## D019 YAl3 (P63/mmc), neutral Y vacancy, 24-atom cell
LAK results
D(E) averaged from about 0.4 eV below to about 0.4 eV above EF: 0.380 states/eV per atom

## B2 ruthenium monoaluminide (110) (Pm-3m, no. 221), 8.4 Å thin film
DFT (r2SCAN) results
remark: doubtful: it includes the strain energy of another functional's geometry
surface energy σ: 2.4 J m-2

## CCoMnTe (Pmn21, no. 31)
DFT (PBEsol) results
theoretical band-gap energy: 0.0 eV

## Cu-In compound CuIn4 (Ccce, no. 68), (110) surface plane, 5.4 Å thin film
DFT (PBEsol) results
D(E) averaged from about 0.2 eV below to about 0.2 eV above EF: 0.531 states/eV per atom